Computed values

LaMgNi4B4 [C2] by r2SCAN => Ni d-band mismatch vs. Cu (occupied states) 0.35 eV
MoNiP2 [P63/mmc] by r2SCAN => Ni d-band mismatch vs. Cu (occupied states) 0.44 eV